Simulation summary

With r2SCAN, we obtain for RuTiCa₂O₆ (P4/mmm) (in the unit cell of Sr₂TiRuO₆) a magnetic moment of 0.2 μB/atom.